Computed values

r2SCAN predicts that a Hg-for-Ag substitution in monoclinic Au$_{6}$Ag$_{2}$Zn$_{3}$ (C2/m, #12) (1-in-6 replacement) (remark: doubtful: the k-mesh, or the interpolation on it, may be too coarse) has a lattice constant a of 9.780 Å, a lattice constant b of 3.566 Å and a lattice constant c of 10.94 Å.